HSE run on Pd4InGaAl4 [C2/m], at 3 GPa finished: calculated energy gap = 0.00 eV